Calculated properties

r2SCAN+D3(BJ) predicts that a sheet of ScTeI in Pmmn (1 layer) has a directionally averaged hole effective mass (harmonic mean) of 0.261 m0.